Computed values

Compound	Space group	Functional	Result
La₂Sb₄O₈BrCl	I4/mmm, tetragonal	HSE06 hybrid DFT	calculated band gap E_g 1.30 eV
TiSnO₄	I-4m2, tetragonal	HSE06 hybrid DFT	calculated lowest direct band-gap energy E_dir 4.296 eV